With r2SCAN, we obtain for Pa3Pd2Si4 [C2/m] an interband contribution to ε2 at 3 eV of 11 and an interband contribution to ε2 at 5 eV of 12.

Calculations on RuScSn [I4/mmm] with r2SCAN yield an interband contribution to ε2 at 0.5 eV of 24, an interband contribution to ε2 at 0.75 eV of 12, an interband contribution to ε2 at 1 eV of 19, an interband contribution to ε2 at 1.25 eV of 16, an interband contribution to ε2 at 1.5 eV of 16 and an interband contribution to ε2 at 2 eV of 21.

Calculations on Mn4O12YZn3 [Im-3] with r²SCAN+U yield an interband contribution to ε2 at 3 eV of 3.3 and an interband contribution to ε2 at 5 eV of 5.1.

With r2SCAN, we obtain for ScHfCu4 [P4/mmm] an interband contribution to ε2 at 0.5 eV of 20, an interband contribution to ε2 at 0.75 eV of 18, an interband contribution to ε2 at 1 eV of 23, an interband contribution to ε2 at 1.25 eV of 19, an interband contribution to ε2 at 1.5 eV of 18 and an interband contribution to ε2 at 2 eV of 21.

Calculations on Al4Ge2LaPd [R-3m] with r2SCAN yield an interband contribution to ε2 at 3 eV of 13 and an interband contribution to ε2 at 5 eV of 9.7.

With r2SCAN, we obtain for B6CoMg2 [Pbam] an interband contribution to ε2 at 0.5 eV of 8.4, an interband contribution to ε2 at 0.75 eV of 10, an interband contribution to ε2 at 1 eV of 9.8, an interband contribution to ε2 at 1.25 eV of 11, an interband contribution to ε2 at 1.5 eV of 15 and an interband contribution to ε2 at 2 eV of 13.

Calculations on ordered CaAu2Ga1.5Al0.5 [P-4m2] with r2SCAN yield an interband contribution to ε2 at 3 eV of 5.7 and an interband contribution to ε2 at 5 eV of 5.7.

With r2SCAN, we obtain for AlCaMg6 [Amm2] an interband contribution to ε2 at 3 eV of 4.3 and an interband contribution to ε2 at 5 eV of 1.6.

Calculations on Ba2CuGa3Pt4 [P-4m2] with r2SCAN yield an interband contribution to ε2 at 0.5 eV of 73, an interband contribution to ε2 at 0.75 eV of 38, an interband contribution to ε2 at 1 eV of 36, an interband contribution to ε2 at 1.25 eV of 22, an interband contribution to ε2 at 1.5 eV of 16 and an interband contribution to ε2 at 2 eV of 14.

Calculations on Ga2MgPd2Y [P-3m1] with r2SCAN yield an interband contribution to ε2 at 0.5 eV of 40, an interband contribution to ε2 at 0.75 eV of 40, an interband contribution to ε2 at 1 eV of 33, an interband contribution to ε2 at 1.25 eV of 22, an interband contribution to ε2 at 1.5 eV of 15 and an interband contribution to ε2 at 2 eV of 8.4.

Calculations on Pt2AuZn3 [P4/mmm] with r2SCAN yield an interband contribution to ε2 at 0.5 eV of 80, an interband contribution to ε2 at 0.75 eV of 41, an interband contribution to ε2 at 1 eV of 27, an interband contribution to ε2 at 1.25 eV of 21, an interband contribution to ε2 at 1.5 eV of 15 and an interband contribution to ε2 at 2 eV of 8.8.

Calculations on GaGeNi [R-3m] with r2SCAN yield an interband contribution to ε2 at 3 eV of 15 and an interband contribution to ε2 at 5 eV of 10.

Calculations on YZr2 [Cmcm] with r2SCAN yield an interband contribution to ε2 at 0.5 eV of 57, an interband contribution to ε2 at 0.75 eV of 49, an interband contribution to ε2 at 1 eV of 38, an interband contribution to ε2 at 1.25 eV of 31, an interband contribution to ε2 at 1.5 eV of 29 and an interband contribution to ε2 at 2 eV of 26.

With r2SCAN, we obtain for La2Cu4Zn3In [P-4m2] an interband contribution to ε2 at 3 eV of 6.3 and an interband contribution to ε2 at 5 eV of 6.4.

Calculations on Al2LaSb4Sr2 [C2/m] with r²SCAN+rVV10 yield an interband contribution to ε2 at 3 eV of 15 and an interband contribution to ε2 at 5 eV of 9.5.

Calculations on AgAu6Sr2Zn [C2/m] with r2SCAN yield an interband contribution to ε2 at 0.5 eV of 57, an interband contribution to ε2 at 0.75 eV of 34, an interband contribution to ε2 at 1 eV of 24, an interband contribution to ε2 at 1.25 eV of 24, an interband contribution to ε2 at 1.5 eV of 20 and an interband contribution to ε2 at 2 eV of 18.